DFT results

Formula	System	Method	Remark	Potential energy of interaction with the atoms 0.9 Å apart [eV]	Potential energy of interaction with the atoms 1 Å apart [eV]	Potential energy of interaction with the atoms 1.1 Å apart [eV]	Potential energy of interaction with the atoms 1.2 Å apart [eV]	Potential energy of interaction with the atoms 1.3 Å apart [eV]	Potential energy of interaction with the atoms 1.4 Å apart [eV]
neutral Ne atom interacting with a neutral Mn atom in vacuum	lowest-lying state found, measured from the free-atom dissociation limit	scalar-relativistic LDA	not checked against measurements	68.35	43.95	27.60	17.33	11.05	7.042
an isolated pair of neutral Ne and Pb atoms	lowest electronic state found, relative to the separate atoms	scalar-relativistic ωB97M-V	not checked against measurements; lacks spin-orbit coupling, which matters here	168.7	109.4	69.99	44.81	28.84	18.70